UAgBa3S6 (space group R-3c, no. 167) by r²SCAN+rVV10 → mean phonon frequency (Ag) 36 cm-1, mean phonon frequency (Ba) 88 cm-1, mean phonon frequency (U) 120 cm-1, mean phonon frequency (S) 200 cm-1
PbTm3C (space group Pm-3m, no. 221) by r2SCAN → mean phonon frequency (Tm) 105 cm-1, mean phonon frequency (Pb) 77 cm-1, mean phonon frequency (C) 461 cm-1
SrBa2Sb2 (space group P-3m1, no. 164) by r²SCAN+rVV10 → mean phonon frequency (Ba) 80 cm-1, mean phonon frequency (Sr) 78 cm-1, mean phonon frequency (Sb) 90 cm-1
IrFeMg2O6 (space group R3, no. 146) by r²SCAN+U → mean phonon frequency (Mg) 324 cm-1, mean phonon frequency (Fe) 235 cm-1, mean phonon frequency (Ir) 195 cm-1, mean phonon frequency (O) 447 cm-1